Crystal; Case; Method; Remark; Result
the gas-phase oxidative addition Rh(Me-amd)(CO)2 + HBr → RhH(Me-amd)Br(CO)2; Me-amd: N,N'-dimethylacetamidinate; ωB97X-D3(BJ); the path may end in a higher isomer of the product; "Br···H distance for the cleaved bond in the product 4.12 Å; BO_Mayer(Br–H) of the broken bond in the product 0.07; length of the newly formed Rh–Br bond in the product 2.58 Å; BO_Mayer(Rh–Br) of the new bond in the product 0.80; length of the newly formed Rh–H bond in the product 1.54 Å; BO_Mayer(Rh–H) of the new bond in the product 0.85"
gas-phase oxidative addition TaHCp2 + HBr → TaH2Cp2Br; -; ωB97X-D3(BJ); -; "Br···H distance for the cleaved bond in the product 2.57 Å; BO_Mayer(Br–H) of the broken bond in the product 0.00; length of the newly formed Ta–Br bond in the product 2.66 Å; BO_Mayer(Ta–Br) of the new bond in the product 0.82; length of the newly formed Ta–H bond in the product 1.75 Å; BO_Mayer(Ta–H) of the new bond in the product 0.86"
reactant complex (RC) of the oxidative addition Co(CO)3(g) + HBr(g) → CoHBr(CO)3(g); doublet; ωB97X-D3(BJ); -; "r_Br–H (bond cleaved in the reaction) 1.43 Å; Mayer bond index of the Br-H bond that the reaction cleaves 0.95; cobalt–bromine distance for the bond that the reaction forms 2.45 Å; bond order (Mayer) of the Co–Br bond formed on going from reactants to products 0.41; cobalt–hydrogen distance for the bond that the reaction forms 3.13 Å; bond order (Mayer) of the Co–H bond formed on going from reactants to products 0.00"